Calculated properties

Compound & Theory & Remark & Mo-C distance in the transition state (breaking bond) [Å] & Magnitude of the transition state's imaginary frequency (rigid slab) [cm-1] & Net Bader charge on the adsorbate in the transition state [e] & Zero-point correction to the forward barrier [eV] \\
\hline
the reaction Mo(cyclo[CCHCHCHCHCH])* → Mo* + cyclo[CCHCHCHCHCH]* on Mo(321) & rev-vdW-DF2 & the barrier may be far too high, as the path may not begin at the reactant's lowest pose & 2.45 & 58 & -1.57 & -0.09 \\